1. α-BiAsO<sub>4</sub>: r²SCAN gap slope with pressure 35.5 meV/GPa, calculated gap slope with log volume -2.94 eV, calculated least direct gap slope with log volume -2.09 eV, hydrostatic bulk modulus 83.0 GPa
2. CrO(AsO<sub>4</sub>) [P2<sub>1</sub>/c, #14]: r2SCAN+U+rVV10 gap slope with pressure 5.3 meV/GPa, calculated gap slope with log volume -0.35 eV, calculated least direct gap slope with log volume -0.01 eV, log moment slope with log volume -0.03, hydrostatic bulk modulus 66.0 GPa
3. C<sub>5</sub>H<sub>5</sub>N<sub>2</sub>NaO<sub>4</sub> [P-1, #2]: r2SCAN+rVV10 gap slope with pressure -83.6 meV/GPa, calculated gap slope with log volume 1.67 eV, calculated least direct gap slope with log volume 0.56 eV, hydrostatic bulk modulus 19.9 GPa
4. LaSc<sub>3</sub>S<sub>6</sub> [P2<sub>1</sub>/m, #11]: r²SCAN gap slope with pressure -30.5 meV/GPa, calculated gap slope with log volume 2.50 eV, calculated least direct gap slope with log volume 2.50 eV, hydrostatic bulk modulus 81.7 GPa